| formula | space group | case | theory | result |
|---|---|---|---|---|
| AuPd5Sb3 | P6_3/mcm | 2.5 GPa | GGA-PBEsol | density of states within about 0.4 eV of the Fermi level 0.393 states/eV per atom |
| Mo2V2SeTe7 | P3m1 | - | rev-vdW-DF2 | density of states within about 0.4 eV of the Fermi level 0.393 states/eV per atom; spin polarisation near the Fermi level -8.99 %; largest spin moment on one atom 0.843 μB |
| Ni6CoSi7 | P4/mmm | on the lattice of Ru6CoSi7 | GGA-PBEsol | density of states within about 0.4 eV of the Fermi level 0.482 states/eV per atom |
| Lu6Se5 | C2/m | +0.8% biaxial strain in the (001) plane | GGA-PBEsol | density of states within about 0.4 eV of the Fermi level 0.528 states/eV per atom; energy relative to the unstrained cell 0.893 meV/atom; mean in-plane stress, positive in tension 0.856 GPa |